Simulation summary

Formula; Space group; System; Method; Remark; Result
tetragonal HfO₃Sr; -; (100) face, 8.7 Å thin film; DFT (PBE); -; "mean nearest-neighbor separation 2.122 Å; slab thickness between the outermost nuclei 7.733 Å; separation of the closest pair of atoms 1.934 Å"
monoclinic InN₅Sc₂Y₂; C2/m; (100) face, 14.4 Å thin film; DFT (PBE); -; "mean nearest-neighbor separation 2.211 Å; slab thickness between the outermost nuclei 13.03 Å; separation of the closest pair of atoms 2.017 Å"
orthorhombic Sb₂Se₃; Pnma; sheet, 1L; PBE+D3(BJ); -; "mean nearest-neighbor separation 2.719 Å; thickness excluding van der Waals radii 6.296 Å; unit cell dimension a 3.993 Å; b 9.649 Å"
cubic Co; Fm3̄m; (110) face, 3.7 Å thin film; DFT (PBEsol); -; "mean nearest-neighbor separation 2.300 Å; slab thickness between the outermost nuclei 2.251 Å; separation of the closest pair of atoms 2.250 Å"
hexagonal C₂CrNb; P6̄m2; (112̄0) face, 7.3 Å thin film; DFT (PBE); doubtful; "mean nearest-neighbor separation 2.002 Å; slab thickness between the outermost nuclei 5.894 Å; separation of the closest pair of atoms 1.875 Å"
KI; Pm-3m; (110) surface, 15.4 Å film; DFT (PBE); -; "mean nearest-neighbor separation 3.710 Å; slab thickness between the outermost nuclei 12.36 Å; separation of the closest pair of atoms 3.650 Å"
monoclinic Cl₃Y; C2/m; sheet, 1L; r2SCAN+D3(BJ); -; "mean nearest-neighbor separation 2.643 Å; thickness excluding van der Waals radii 2.966 Å; unit cell dimension a 6.846 Å"
tetragonal Cu₃SbSe₄; I4̄2m; (100) face, 8.4 Å thin film; DFT (r2SCAN); -; "mean nearest-neighbor separation 2.388 Å; slab thickness between the outermost nuclei 8.324 Å; separation of the closest pair of atoms 2.311 Å"